At the r2SCAN level, a near-interface C_Si defect in SiO2/4H-SiC(1-100) (1.1 Å into the 4H-SiC from interface 1, at a site bonded to 3 C + 1 O) (remark: one site in one model; shallow levels aren't counted) shows a stable charge across the gap of 4H-SiC of 0.00 e.